Computed values

Q: What does r2SCAN+rVV10 give for the reaction O-Zr(C5H5)(NMe2)2* + NH2 → O-Zr(C5H5)(NMe2)(NMeCH2)* + NH3 (hydrogen abstraction by a radical; following O-H* + ZrCp(NMe2)3 → O-Zr(C5H5)(NMe2)2* + HNMe2; the grafted Zr is bonded to one O of the surface) on hydroxylated α-cristobalite SiO2(101) (single silanols, 4.9 OH/nm²) (simulation box cross-sectional area: 1.63 nm2)?
A: The ΔZPE‡ relative to the adsorbed pre-reaction complex is -0.06 eV, the zero-point energy of the transition state relative to that of the isolated reactants is -0.01 eV and the reaction zero-point energy change ΔZPE (infinitely separated reactants to infinitely separated products) is 0.04 eV.

Q: What does r2SCAN+rVV10 give for the reaction P(SiH3)3(g) → P(SiH3)2* + SiH3* (dissociative adsorption; the two halves go to the two atoms of one dimer) at whichever two nearby dimer atoms give the lowest path (bare Si and bare Si) on clean Si(001)-(2×1) (slab model with a 2.36 nm² lateral cell)?
A: The ΔE_ZPE of the intrinsic activation barrier (adsorbed state → TS) is -0.04 eV, the ΔZPE of the transition state relative to the separated reactants is 0.02 eV, the zero-point vibrational contribution to ΔE_ads in the pre-reaction state is 0.05 eV and the zero-point energy correction to the reaction energy from the separated reactants to the product is 0.04 eV.

Task: estimate the r2SCAN+rVV10 result for the reaction CH3* + H* → CH4(g) (recombinative desorption) at two neighbouring atoms of a step's edge (Ge-CH3 and Ge-H) on 2×1-reconstructed Si(001) with unrebonded SB steps, otherwise H-terminated (slab model with a 4.73 nm² lateral cell).
Answer: ΔE_ZPE of activation -0.10 eV

Task: estimate the r2SCAN+rVV10 result for the reaction Ge-H* + Hf(NMe2)4 → Ge-Hf(NMe2)3* + HNMe2 (ligand exchange on a hydrogen-ended surface) on Ge(100)-(2×1), with one H on each dimer atom (1.28 nm² cell).
Answer: ΔE_ZPE of the intrinsic activation barrier (adsorbed state → TS) -0.03 eV, ΔZPE of the transition state relative to the separated reactants -0.02 eV, zero-point vibrational contribution to ΔE_ads in the pre-reaction state 0.01 eV and change in the reaction energy on including ZPE, for separated reactants going to separated products 0.12 eV